| Crystal | System | Theory | Remark | Result |
|---|---|---|---|---|
| clean Ru(0001) | surface Ru atom (bonded to 9 Ru, and to Si of the adsorbate; level with the adsorbate-free surface's top heavy atom; one of 2 alike) beside reacted SiH2 (split into SiH (on Ru) and H (on Ru)), coverage 0.99 per nm² | RPBE ΔSCF on r2SCAN+rVV10 geometries | its lab check passed, but had no case like this; other products may be lower | Ru 3d5/2 core-level binding energy relative to EF (calibrated against one experimental peak) 279.60 eV; XPS chemical shift of Ru 3d5/2 from the substrate component -0.39 eV |
| RuAl(110) (clean surface) | surface Ru atom (bonded to 6 Al and 4 Ru, and to I of the adsorbate; 0.1 Å above the adsorbate-free surface's top heavy atom; one of 5 alike) beside reacted SiI4 (split into ISi (on Ru) and 3 × I (on Ru)), coverage 1.00 per nm² | RPBE ΔSCF on r2SCAN+rVV10 geometries | its lab check passed, but had no case like this; its calibration, in a metal, may not carry over; other products may be lower | Ru 3d5/2 core-level binding energy relative to EF (calibrated against one experimental peak) 278.78 eV |
| clean Ir(111) | Ru atom (in C14H17Ru; bonded to 6 C, and to 3 Ir of the surface) of reacted Ru(EtCp)2 (split into C14H17Ru (on Ir) and H (on Ir)), coverage 0.98 per nm² | r2SCAN ΔSCF on r2SCAN+rVV10 geometries | its lab check passed, but had no case like this; its calibration, in a metal, may not carry over; other products may be lower; less sure for a transition metal in a compound | Ru 3d5/2 core-level binding energy relative to EF (calibrated against one experimental peak) 279.97 eV |